## amorphous Al2O3 on amorphous SiO2, interstitial O (charge -2; 0.4 Å into the amorphous SiO2 from the interface; nearest its centre are O at 0.0 Å, Si at 1.7 Å and Al at 1.9 Å) in a stack
PBEsol on HSE06 geometries results
remark: atoms' shifts narrowly missed their lab check; one small model of the interface; includes a wider rearrangement of the stack; atoms move off their sites; a lower structure may be missing
change in initial-state Al 2p binding energy caused by the defect at one atom 3.3 Å from its centre: -1.59 eV
initial-state contribution to the defect-induced O 1s binding-energy shift ΔE_B of an individual atom 3.6 Å from the defect center (algebraically lower of 2 distinct shifts at that distance): -1.78 eV
defect-induced O 1s core-level binding energy shift (initial-state approximation, single atom at 3.6 Å from the defect centre, higher-valued of 2 groups there): -1.22 eV
change in initial-state O 1s binding energy caused by the defect at one atom 3.7 Å from its centre: -0.64 eV

## amorphous In-Ga oxide (In:Ga = 1:2), O atom (neighbours Ga at 1.82 Å (which has 4 O), Ga at 1.87 Å (4 O), In at 2.14 Å (5 O)), defect-free, quenched sample 7, 1 eV broadening, energy scale calibrated to ZnO's measured peak
r2SCAN with a full core hole results
remark: such values missed their lab check; a learned potential made the glass
E_onset (O K-edge, σ = 0.25 Mb): 532.61 eV
centroid energy of the O K-edge absorption spectrum between 528 and 548 eV: 538.68 eV
O K-edge XANES peak energy (peak 1 of 4): 534.2 eV
E_peak (O K-edge XAS, 2nd of 4 peaks): 536.8 eV
energy of the 3rd of 4 peaks in the O K-edge XAS spectrum: 538.2 eV
O K-edge XAS peak position (4th of 4 peaks): 540.2 eV

## a single Co adatom on two layers of pseudomorphic Pd on Mo(110)
PBEsol results
remark: the same calculation in r2SCAN+rVV10 missed its lab check on metal adatoms; probably depends on the cell's size; the added element's arrangement is assumed
E_ad, free-atom reference (negative for exothermic adsorption): -4.475 eV

## amorphous In-Ga oxide (In:Ga = 1:1), O atom (bonded to 3 In and 1 Ga at 1.88 to 2.35 Å), defect-free, quenched sample 6
HSE06 on r2SCAN geometries results
remark: such values missed their lab check; a learned potential made the glass
¹⁷O quadrupole coupling C_Q (eQV_zz/h): 2.40 MHz